Simulation summary

* Ga2Pr2Ge (space group Cmcm), (010) surface plane: r2SCAN meta-GGA surface energy σ 0.71 J m⁻²